DFT results

Ca2CrNbO6 (I4/m) / r2SCAN+U / quadrupole coupling size (Cr): 0.712 MHz / highest NQR line (Cr): 0.356 MHz / field gradient Vzz (Nb): 0.43 ×10²¹ V/m² / field gradient's asymmetry (Nb): 0.00 / quadrupole coupling size (Nb): 3.30 MHz / highest NQR line (Nb): 0.550 MHz
CsPdNpTe3 (P21/m) / r2SCAN+rVV10 / quadrupole coupling size (Pd): 169 MHz / highest NQR line (Pd): 45.4 MHz
Na2CaUCl8 (P2/m) / r2SCAN+U / quadrupole coupling size (Ca): 4.62 MHz / highest NQR line (Ca): 0.978 MHz
HfTiAuN (Cmcm) / r2SCAN meta-GGA / quadrupole coupling size (Ti): 5.44 MHz / highest NQR line (Ti): 1.17 MHz / field gradient Vzz (N): -0.82 ×10²¹ V/m² / field gradient's asymmetry (N): 0.89 / quadrupole coupling size (N): 0.407 MHz / highest NQR line (N): 0.395 MHz